Calculated properties

compound	space group	functional	result
Cs₃LaI₆	P4₂/m	r²SCAN shifted to the HSE06 gap + SOC	RI at 589 nm (polarization ⊥ c) 1.96; refractive index n_c at 589 nm 1.94
C11H18Cl2N4OPdS	P-1	r²SCAN+rVV10	number of 3p electrons per chlorine atom in filled states 5.6; normalized first moment of the occupied Cl 3p projected density of states about the VBM -1.63 eV
Fr₂BiCuCl₆	Fm3̄m	r²SCAN+rVV10	principal component of the electric field gradient at the francium site 0.00 ×10²¹ V/m²; principal component of the electric field gradient at the bismuth site 0.00 ×10²¹ V/m²; principal component of the electric field gradient at the copper site 0.00 ×10²¹ V/m²; principal component of the electric field gradient at the chlorine site 13.1 ×10²¹ V/m²; asymmetry parameter of the electric field gradient at Cl 0.00; absolute value of eQV_zz/h at the chlorine nucleus 25.9 MHz
Fr₂NiI₅	I4mm	r²SCAN+U+rVV10	hole effective mass in the ab plane 1.0 m_0; effective hole mass along the crystallographic c axis 7.6 m_0
BaMgPt₂Sn	I4̄m2	r²SCAN	E_f -0.85 eV per atom
Ba₉Pb₃N₂	P3̄m1	r²SCAN	L* 74; a* 3; b* coordinate in CIELAB colour space 5; C* 6
La₃Ni₈In	R3m	r²SCAN	interband imaginary permittivity ε″ at 0.5 eV 66; interband imaginary permittivity ε″ at 0.75 eV 45; interband imaginary permittivity ε″ at 1 eV 49; interband imaginary permittivity ε″ at 1.25 eV 40; interband imaginary permittivity ε″ at 1.5 eV 27; interband imaginary permittivity ε″ at 2 eV 26
Ca₂RhAs₂	C2/m	r²SCAN	d_NN(Rh–As) 2.43 angstrom; d_NN(Ca–As) 2.88 angstrom
Ca₂Pd₃Ga₄Sn	P4̄m2	r²SCAN	principal component of the electric field gradient at the calcium site 1.62 ×10²¹ V/m²; asymmetry parameter of the electric field gradient at Ca 0.23; absolute value of eQV_zz/h at the calcium nucleus 1.60 MHz; highest Ca NQR frequency 0.340 MHz; principal component of the electric field gradient at the tin site -6.84 ×10²¹ V/m²; asymmetry parameter of the electric field gradient at Sn 0.00
K₂Li₂NpSe₄	C2/m	r²SCAN+rVV10	largest sphere-integrated spin magnetic moment 3.05 μ_B
K₂NaNpBr₈	P2/m	HSE	calculated minimum direct energy gap 2.10 eV
La4MnSe7	Cm	r²SCAN+rVV10	mean La Bader volume 22.0 Å³; mean Mn Bader volume 13.2 Å³; mean Se Bader volume 33.5 Å³
Cs₂TlMoF₆	Fm3̄m	r²SCAN+U	hole effective density of states (Nv) at 300 K 3.5e+21 per cm³; energy separation to the next valence band of the same spin 0.00 eV; energy separation between the spin-up and spin-down valence-band maxima 1.33 eV
Ba₂UBe₂As₄	C2/m	HSE	calculated E_g (one spin channel) 0.85 eV
Ba₂MnUO₆	Fm3̄m	HSE	magnitude of the largest Mn magnetic moment within atomic spheres 4.19 μ_B; magnitude of the largest U magnetic moment within atomic spheres 0.18 μ_B
La₂Ir₂Ge	C2/c	r²SCAN	average imaginary part of the interband relative permittivity (800–2500 nm) 34
LiCdWF₈	I4̄	r²SCAN+U	saturation magnetisation μ_0M_s 0.089 T
LiMnP2S6	C2/c	r²SCAN+rVV10	distance to the convex hull 23 meV/atom; cohesive energy 3.72 eV per atom; mass per unit volume 2.51 g cm⁻³
ScMgPdAu	F4̄3m	r²SCAN	Drude plasma energy ħΩ_p 6.68 eV; Fermi velocity v_F (rms) 7.71 ×10⁵ m/s; ρ_0λ product 8.83 ×10⁻¹⁶ Ω m²
La2PtGa7	P4mm	r²SCAN	L* 82; a* 1; b* coordinate in CIELAB colour space 1; C* 1
CsPuO₂	R3̄m	r²SCAN	E_f -2.64 eV per atom
CaLaPt₄	F4̄3m	r²SCAN	interband imaginary permittivity ε″ at 0.5 eV 32; interband imaginary permittivity ε″ at 0.75 eV 34; interband imaginary permittivity ε″ at 1 eV 51; interband imaginary permittivity ε″ at 1.25 eV 26; interband imaginary permittivity ε″ at 1.5 eV 32; interband imaginary permittivity ε″ at 2 eV 23
Y2Ru2Ir3B4	Fmmm	r²SCAN	reflectance at a wavelength of 450 nm 48 %; reflectance at a wavelength of 550 nm 47 %; reflectance at a wavelength of 633 nm 47 %; reflectance at a wavelength of 650 nm 47 %
Na₂Ba₃Pd	Cmmm	r²SCAN	volume 47.8 Å3/atom